Simulation summary

- amorphous SiO2 with 4.1×10¹⁴ OH/cm², reaction [C6H5O]* + MoCl5 → Cl* + [C6H5O]MoCl4 at a full inhibitor layer of phenol (bound by phenol + OH* → C6H5O* + H2O; 4.1 per nm²), less one molecule per cell,, in-plane cell area 1.45 nm²: r²SCAN+rVV10 (remark: an unconfirmed saddle; one patch of a glass that a learned potential made; the slab has a lower form) reacting Mo-O distance at the transition state 2.18 Å, reacting Cl-Si distance at the transition state 2.61 Å, reacting Mo-Cl distance at the transition state 2.47 Å, reacting O-Si distance at the transition state 1.78 Å
- Ru(0001) (clean surface), reaction Cu(hfac)2 → C10HCuF12O4* + H* (by C-H scission; Cu(hfac)2 = bis(hexafluoroacetylacetonato)copper) at a full inhibitor layer of (dimethylamino)trimethylsilane (bound by SiMe3(NMe2) → SiC5H14N* + ½ H2; 1.9 per nm²), in-plane cell area 1.57 nm²: optB88-vdW//r²SCAN+rVV10 (remark: not checked against measurements; the inhibitors move aside, over an unknown barrier) reaction energy (from the separated reactants to the adsorbed products) -1.18 eV
- Cu(111) (clean surface), bis(acetylacetonato)dioxomolybdenum adsorbed, in-plane cell area 1.48 nm²: rev-vdW-DF2//r²SCAN+rVV10 (remark: this method missed its lab check on desorption) molecular adsorption energy (negative if bound) -1.37 eV
- bare TaN(100) (cubic, distorted), MoOCl4 adsorbed, in-plane cell area 1.54 nm²: transition-state theory on optB88-vdW//r²SCAN+rVV10 (remark: not checked against measurements; a bond of the adsorbed molecule is much longer than in the gas; a structure isn't fully relaxed; its electronic state is in doubt; the ideal slab's distortion is peculiar to this cell) Arrhenius activation energy of molecular desorption (250 °C) 6.80 eV, log10 of the rate constant of molecular desorption in s⁻¹ (150 °C) -61.7, log10 of the rate constant of molecular desorption in s⁻¹ (250 °C) -46.2, log10 of the rate constant of molecular desorption in s⁻¹ (350 °C) -35.7, log10 of the rate constant of molecular desorption in s⁻¹ (450 °C) -28.1
- a-WO3 with 4.1 OH/nm² (W native oxide model), reaction Ru(chd)(CO)3 → Ru(chd)(CO)2* + CO (Ru(chd)(CO)3 = tricarbonyl(1,3-cyclohexadiene)ruthenium), in-plane cell area 1.46 nm²: r²SCAN+rVV10 (remark: not checked against measurements; one patch of a glass that a learned potential made) reaction energy (from the separated reactants to the adsorbed products) 0.49 eV, reaction energy (from the separated reactants to the separated products) 0.75 eV, desorption energy of the gaseous product 0.26 eV
- bare TiN(100) surface, reaction C2H6ClSi* → CH3* + CH3ClSi* at a full inhibitor layer of dichlorodimethylsilane (bound by SiMe2Cl2 → SiC2H6Cl* + Cl*; 1.7 per nm²), in-plane cell area 1.78 nm²: r²SCAN+rVV10 (remark: this method missed its lab check on layers' densities and losses; the products may lie far above their lowest places) reaction energy (to the adsorbed products) 1.30 eV
- amorphous Al2O3 with 7.2×10¹⁴ OH/cm², reaction acetone → acetone* (bound by its C and its O, with one of the surface's OH pulled off it and onto the C in the product's settled form), in-plane cell area 1.11 nm²: HSE06-D3(BJ)//r²SCAN+rVV10 (remark: r2SCAN+rVV10 missed its lab check on barriers; a lower path may exist; includes a surface proton's move; one patch of a glass that a learned potential made; the slab has a lower form) activation barrier (from the adsorbed state) 1.15 eV
- amorphous RuO2 film on Ru(0001) bearing 3.8 OH/nm² (model of the native oxide on Ru), reaction C2H3O2* + H2 → AcOH + H* at a full inhibitor layer of acetic acid (bound by AcOH + OH* → C2H3O2* + H2O; 3.8 per nm²), 1.57 nm² periodic slab, gas held at 10 Pa: transition-state theory on rev-vdW-DF2//r²SCAN+rVV10 (remark: r2SCAN+rVV10 missed its lab check on layers' densities and losses; its electronic state is in doubt; one patch of a glass that a learned potential made) Arrhenius activation energy of the reaction from the adsorbed state (250 °C) 0.73 eV, log10 of the rate constant of the reaction from the adsorbed state in s⁻¹ (250 °C) 5.3, log10 of the reaction probability per collision (250 °C) -10.0